{"formula": "MgIrSn", "sg": "F-43m", "case": "neutral missing Mg atom (v_{Mg}), Mg-rich", "xc": "r2SCAN meta-GGA", "formation energy [eV]": 2.3}
{"formula": "CaHf15Si16", "sg": "Cm", "xc": "r2SCAN meta-GGA", "shear modulus [GPa]": 95, "Young's modulus [GPa]": 234}